Computed values

At the SevenNet-0 (machine-learned potential) level, NaAgF3 [Pm-3m] shows a G_VRH of 8.52 GPa, an E_Hill of 24.28 GPa, a highest Γ-point phonon frequency of the simulation cell of 405.9 cm⁻¹, a Poisson's ratio νH in the Hill approximation of 0.425, a polycrystalline longitudinal sound velocity of 4.141 km/s and a vt (polycrystal) of 1.497 km/s.

At the DFT (PBEsol) level, K2SrO2 [P-3m1] shows a G_VRH of 6.80 GPa, an E_Hill of 16.54 GPa, a single-crystal elastic constant C11 of 61.81 GPa, a single-crystal elastic constant C12 of 14.32 GPa and a single-crystal elastic constant C13 of 2.54 GPa.

At the BEEF-vdW level, RhSeBr [P3m1] (on the lattice of RhTeBr) shows a G_VRH of 10.71 GPa, an E_Hill of 25.22 GPa, a single-crystal elastic constant C11 of 71.22 GPa, a single-crystal elastic constant C12 of 12.25 GPa and a single-crystal elastic constant C13 of 1.52 GPa.

According to SevenNet-0 (machine-learned potential), Ni5AgSe [P4/mmm] has a G_VRH of 42.51 GPa, an E_Hill of 116.1 GPa, a single-crystal elastic constant C11 of 171.7 GPa, a single-crystal elastic constant C12 of 116.3 GPa, a single-crystal elastic constant C13 of 130.0 GPa and a single-crystal elastic constant C33 of 220.9 GPa.

According to r2SCAN meta-GGA, SrPbF6 [R-3] has a G_VRH of 23.28 GPa, an E_Hill of 60.67 GPa, a single-crystal elastic constant C11 of 90.08 GPa, a single-crystal elastic constant C12 of 35.18 GPa and a single-crystal elastic constant C13 of 20.58 GPa.

At the PET-OMat-S (machine-learned potential) level, PtCo3Ag3Cu [P-4m2] shows a G_VRH of 27.02 GPa, an E_Hill of 76.23 GPa, a single-crystal elastic constant C11 of 154.8 GPa, a single-crystal elastic constant C12 of 147.0 GPa, a single-crystal elastic constant C13 of 123.5 GPa and a single-crystal elastic constant C33 of 178.6 GPa.

At the MACE-MPA-0 (machine-learned potential) level, Ti4InO3 [P63/mmc] shows a G_VRH of 57.75 GPa, an E_Hill of 153.6 GPa, a single-crystal elastic constant C11 of 191.9 GPa, a single-crystal elastic constant C12 of 102.3 GPa, a single-crystal elastic constant C13 of 128.9 GPa and a single-crystal elastic constant C33 of 301.5 GPa.

At the MACE-MPA-0 (machine-learned potential) level, Ti3MoRu3Co [P4mm] shows a G_VRH of 81.89 GPa, an E_Hill of 219.7 GPa, a single-crystal elastic constant C11 of 357.5 GPa, a single-crystal elastic constant C12 of 141.9 GPa, a single-crystal elastic constant C13 of 186.7 GPa and a single-crystal elastic constant C33 of 335.2 GPa.

At the DFT (PBEsol) level, Sc5Ta4S [I4/mmm] shows a G_VRH of 48.20 GPa, an E_Hill of 123.2 GPa, a single-crystal elastic constant C11 of 158.0 GPa, a single-crystal elastic constant C12 of 75.47 GPa, a single-crystal elastic constant C13 of 65.33 GPa and a single-crystal elastic constant C33 of 117.4 GPa.

According to MACE-MPA-0 (machine-learned potential), Mn2Fe2Ni3 [Imm2] has a G_VRH of 87.38 GPa, an E_Hill of 216.2 GPa, a Poisson's ratio νH in the Hill approximation of 0.237, a polycrystalline longitudinal sound velocity of 5.500 km/s, a vt (polycrystal) of 3.227 km/s and a θD from elastic constants of 475.4 K.

According to CHGNet 0.3.0 (machine-learned potential), lead nickel tungstate [C2/m] has a G_VRH of 35.16 GPa, an E_Hill of 97.07 GPa, a Poisson's ratio νH in the Hill approximation of 0.380, a polycrystalline longitudinal sound velocity of 4.367 km/s, a vt (polycrystal) of 1.919 km/s and a θD from elastic constants of 273.7 K.

At the PET-OMat-S (machine-learned potential) level, Pb4BiSbBr2 [P2/m] shows a G_VRH of 11.24 GPa, an E_Hill of 30.03 GPa, a Poisson's ratio νH in the Hill approximation of 0.336, a polycrystalline longitudinal sound velocity of 2.422 km/s, a vt (polycrystal) of 1.203 km/s and a θD from elastic constants of 122.6 K.

At the SevenNet-l3i5 (machine-learned potential) level, Y6Rh2Al5SnGe4 [Amm2] shows a G_VRH of 37.57 GPa, an E_Hill of 99.39 GPa, a Poisson's ratio νH in the Hill approximation of 0.323, a polycrystalline longitudinal sound velocity of 4.941 km/s, a vt (polycrystal) of 2.528 km/s and a θD from elastic constants of 309.9 K.

At the PET-OMat-S (machine-learned potential) level, CaNi2Ga [P63/mmc] shows a G_VRH of 29.92 GPa, an E_Hill of 77.43 GPa, a single-crystal elastic constant C11 of 160.9 GPa, a single-crystal elastic constant C12 of 71.63 GPa, a single-crystal elastic constant C13 of 18.26 GPa and a single-crystal elastic constant C33 of 80.86 GPa.

According to PET-OMat-S (machine-learned potential), YHf4Fe5 [P4/mmm] has a G_VRH of 70.09 GPa, an E_Hill of 181.6 GPa, a single-crystal elastic constant C11 of 292.2 GPa, a single-crystal elastic constant C12 of 78.65 GPa, a single-crystal elastic constant C13 of 79.37 GPa and a single-crystal elastic constant C33 of 273.2 GPa.

According to DFT (PBEsol), Cs2IrF5 [P4/mmm] has a G_VRH of 11.51 GPa, an E_Hill of 29.77 GPa, a single-crystal elastic constant C11 of 30.33 GPa, a single-crystal elastic constant C12 of 11.78 GPa, a single-crystal elastic constant C13 of 14.72 GPa and a single-crystal elastic constant C33 of 103.9 GPa.

At the EAM (force field) level, Co2Ag [I4/mmm] shows a G_VRH of 51.31 GPa, an E_Hill of 138.3 GPa, a single-crystal elastic constant C11 of 235.3 GPa, a single-crystal elastic constant C12 of 89.76 GPa, a single-crystal elastic constant C13 of 135.8 GPa and a single-crystal elastic constant C33 of 175.7 GPa.

At the r2SCAN meta-GGA level, TiSn2O6 [P-31m] shows a G_VRH of 114.7 GPa, an E_Hill of 291.7 GPa, a single-crystal elastic constant C11 of 383.4 GPa, a single-crystal elastic constant C12 of 168.7 GPa and a single-crystal elastic constant C13 of 146.2 GPa.

According to SevenNet-l3i5 (machine-learned potential), Au5In [P-62m] has a G_VRH of 7.91 GPa, an E_Hill of 23.20 GPa, a single-crystal elastic constant C11 of 158.8 GPa, a single-crystal elastic constant C12 of 132.6 GPa, a single-crystal elastic constant C13 of 105.2 GPa and a single-crystal elastic constant C33 of 105.1 GPa.

At the MACE-MPA-0 (machine-learned potential) level, Zr4LiC2Bi [P-6m2] shows a G_VRH of 37.67 GPa, an E_Hill of 95.23 GPa, a single-crystal elastic constant C11 of 189.7 GPa, a single-crystal elastic constant C12 of 81.23 GPa, a single-crystal elastic constant C13 of 43.42 GPa and a single-crystal elastic constant C33 of 49.95 GPa.

According to rVV10, C4Cl3CoO4Pb [R3] has a G_VRH of 4.57 GPa, an E_Hill of 11.99 GPa, a single-crystal elastic constant C11 of 16.52 GPa, a single-crystal elastic constant C12 of 8.21 GPa and a single-crystal elastic constant C13 of 5.37 GPa.

According to r2SCAN meta-GGA, LuFeNS [P4/mmm] (remark: not the ground state; doubtful) has a G_VRH of 66.61 GPa, an E_Hill of 169.7 GPa, a single-crystal elastic constant C11 of 268.1 GPa, a single-crystal elastic constant C12 of 88.67 GPa, a single-crystal elastic constant C44 of 46.88 GPa and a Poisson's ratio νH in the Hill approximation of 0.274.

At the PET-OMat-S (machine-learned potential) level, Rb2Sc2Bi2Te [I4/mmm] shows a G_VRH of 10.96 GPa, an E_Hill of 28.02 GPa, a single-crystal elastic constant C11 of 71.80 GPa, a single-crystal elastic constant C12 of 9.80 GPa, a single-crystal elastic constant C13 of 4.50 GPa and a single-crystal elastic constant C33 of 28.28 GPa.

According to MACE-MPA-0 (machine-learned potential), TiWMn4 [F-43m] has a G_VRH of 62.90 GPa, an E_Hill of 170.9 GPa, a single-crystal elastic constant C11 of 274.5 GPa, a single-crystal elastic constant C12 of 165.1 GPa, a single-crystal elastic constant C44 of 69.04 GPa and a Poisson's ratio νH in the Hill approximation of 0.359.

At the SevenNet-0 (machine-learned potential) level, CsCl-type plutonium monosulfide shows a G_VRH of 25.97 GPa, an E_Hill of 71.30 GPa, a single-crystal elastic constant C11 of 134.3 GPa, a single-crystal elastic constant C12 of 73.13 GPa, a single-crystal elastic constant C44 of 23.28 GPa and a Poisson's ratio νH in the Hill approximation of 0.373.

According to SevenNet-0 (machine-learned potential), Mn2IrRu2PtAl2 [P-4m2] (on the lattice of Mn2IrCo2PtAl2) has a G_VRH of 49.32 GPa, an E_Hill of 139.8 GPa, a single-crystal elastic constant C11 of 368.5 GPa, a single-crystal elastic constant C12 of 209.1 GPa, a single-crystal elastic constant C13 of 265.1 GPa and a single-crystal elastic constant C33 of 318.8 GPa.

At the EAM (force field) level, ZrPt6Ag [Cmmm] (Cmmm order) shows a G_VRH of 30.19 GPa, an E_Hill of 86.04 GPa, a highest Γ-point phonon frequency of the simulation cell of 205.0 cm⁻¹, a total energy with respect to the P4/mmm-ordered phase of -11.92 meV atom⁻¹, a Poisson's ratio νH in the Hill approximation of 0.425 and a polycrystalline longitudinal sound velocity of 3.626 km/s.

According to rVV10, xenon [Fm-3m] has a G_VRH of 3.15 GPa, an E_Hill of 8.08 GPa, a single-crystal elastic constant C11 of 8.48 GPa, a single-crystal elastic constant C12 of 4.97 GPa and a single-crystal elastic constant C44 of 4.67 GPa.

According to PET-OMat-S (machine-learned potential), MnNi2 [C2/m] has a G_VRH of 104.8 GPa, an E_Hill of 283.1 GPa, a Poisson's ratio νH in the Hill approximation of 0.350, a polycrystalline longitudinal sound velocity of 7.133 km/s, a vt (polycrystal) of 3.428 km/s and a θD from elastic constants of 520.9 K.

At the MEAM (force field) level, MnFe3Co2Ni2 [Amm2] shows a G_VRH of 57.96 GPa, an E_Hill of 157.8 GPa, a Poisson's ratio νH in the Hill approximation of 0.361, a polycrystalline longitudinal sound velocity of 5.682 km/s, a vt (polycrystal) of 2.647 km/s and a θD from elastic constants of 393.3 K.

According to PET-OMat-S (machine-learned potential), Ca8Zn6CdGa [Cmmm] has a G_VRH of 22.29 GPa, an E_Hill of 54.12 GPa, a Poisson's ratio νH in the Hill approximation of 0.214, a polycrystalline longitudinal sound velocity of 4.093 km/s, a vt (polycrystal) of 2.469 km/s and a θD from elastic constants of 276.5 K.

At the MACE-MPA-0 (machine-learned potential) level, Pd2CoNi4 [Imm2] shows a G_VRH of 83.17 GPa, an E_Hill of 217.9 GPa, a Poisson's ratio νH in the Hill approximation of 0.310, a polycrystalline longitudinal sound velocity of 5.566 km/s, a vt (polycrystal) of 2.922 km/s and a θD from elastic constants of 421.1 K.